Formula, System, Theory, Remark, Result
H-terminated Si(001)-(2×1) except at the reaction site, "reaction Ge2H6(g) → GeH3* + GeH3* (dissociative adsorption) at the two atoms of one dimer (bare Ge and bare Ge), lateral cell area of 2.36 nm²", r²SCAN+rVV10, this method missed its lab check on barriers, activation barrier (from the adsorbed state) 0.55 eV; transition-state energy (relative to the separated reactants) 0.05 eV; reverse barrier 2.29 eV; overall barrier (largest rise from any state to a later one) 0.55 eV
"Si(111), with one H on each top Si atom", "reaction Si-H* + ZrCl4 → Si-ZrCl3* + HCl (ligand exchange on a hydrogen-ended surface), 1.15 nm² cell", HSE06-D3(BJ)//r²SCAN+rVV10 with a ωB97M-V cluster correction, not checked against measurements, "activation barrier (from the adsorbed state) 2.13 eV; transition-state energy (relative to the separated reactants) 1.60 eV; reverse barrier (from the adsorbed products) 0.49 eV; overall barrier (largest rise from any state to a later one, desorption included) 2.13 eV"
"hydroxylated (101) surface of α-cristobalite SiO2, 4.9 OH nm⁻², all single silanols", "reaction O-Hf(OEt)3* + H2O → O-Hf(OH)(OEt)2* + EtOH (co-reactant's ligand exchange; following O-H* + Hf(OEt)4 → O-Hf(OEt)3* + EtOH; the grafted Hf is bonded to one O and one OH of the surface), lateral cell area of 1.63 nm²", r²SCAN+rVV10, this method missed its lab check on barriers, "activation barrier (from the adsorbed state) 0.39 eV; transition-state energy (relative to the separated reactants) -0.53 eV; reverse barrier (from the adsorbed products) 0.19 eV; overall barrier (largest rise from any state to a later one, desorption included) 1.41 eV"
amorphous HfO2 with 6.7 OH per nm², "reaction O-H* + MoO2Cl2 → O-MoOCl2(OH)*, 1.19 nm² cell", r²SCAN+rVV10, this method missed its lab check on barriers; a higher saddle may lie on the way; one patch of a glass that a learned potential made, activation barrier (from the adsorbed state) 0.50 eV; transition-state energy (relative to the separated reactants) -1.43 eV
clean (110) surface of tungsten, "reaction PhCOOH → C7H5O2* + H* (by O-H scission; PhCOOH = benzoic acid), slab cell with a surface area of 1.13 nm²", rev-vdW-DF2//r²SCAN+rVV10, r2SCAN+rVV10 missed its lab check on barriers, activation barrier (from the adsorbed state) 0.38 eV; transition-state energy (relative to the separated reactants) -3.38 eV
β-Si3N4(0001) with 6.0 NH2 and 6.0 NH per nm², "reaction N-H* + WCl5 → N-WCl4* + HCl (first ligand exchange), 1.50 nm² cell", r²SCAN+rVV10, this method missed its lab check on barriers; a lower path may exist, activation barrier (from an intermediate) 0.53 eV; transition-state energy (relative to the separated reactants) -1.06 eV; reverse barrier (from an intermediate) 0.31 eV
amorphous Ta2O5 with 4.7 OH groups per square nanometer, "reaction O-H* + AlMe2(OiPr) → O-AlMe(OiPr)* + CH4 (first ligand exchange), lateral cell area of 1.27 nm²", RPBE//r²SCAN+rVV10, r2SCAN+rVV10 missed its lab check on barriers; one patch of a glass that a learned potential made; the saddle covers only part of the step, activation barrier (from the adsorbed state) 0.45 eV; transition-state energy (relative to the separated reactants) -0.55 eV; reverse barrier (from the adsorbed products) 1.66 eV